Formula & Space group & System & Functional & Result \\
\hline
Au2Pd3Ba & #65 & (110) surface plane & r2SCAN meta-GGA & specific surface energy 1.10 J m⁻² \\
SnMgCu2Se4 & #82 & - & the study of doping limits (r2SCAN, against HSE06's band edges) & n-type dopability limit below the conduction-band minimum (CBM) 0.26 eV; p-type doping limit relative to the valence band maximum 0.24 eV \\
V4Ti2O9 & #165 & (01-11) surface plane & r2SCAN+U+rVV10 & specific surface energy 1.91 J m⁻² \\
TaCaO2N & #26 & - & HSE06 hybrid DFT & formation enthalpy -2.48 eV per atom \\
Ni31FeMo16 & #42 & - & GGA-PBEsol & modulus of elasticity in shear 105 GPa; Young's modulus 278 GPa \\
KCsS & #129 & - & r2SCAN+rVV10 & magnetization M 0.00 Bohr magnetons per atom \\
ZrAg2Se3 & #12 & - & r2SCAN meta-GGA & formation enthalpy -0.82 eV per atom \\
BiSc6Se3 & P21/m & (10-3) surface & r2SCAN meta-GGA & specific surface energy 0.81 J m⁻² \\
AlCd2AgS4 & #31 & - & r2SCAN+rVV10 & modulus of elasticity in shear 18 GPa; Young's modulus 48 GPa \\
Pt3NaB & #191 & (0001) surface plane & GGA-PBEsol & specific surface energy 1.40 J m⁻² \\
AuCo14 & #136 & - & r2SCAN meta-GGA & lowest E_f (antisite pair) -0.86 eV \\
Cu2SiTe2Se & Imm2 & (112) surface & r2SCAN+rVV10 & specific surface energy 0.47 J m⁻² \\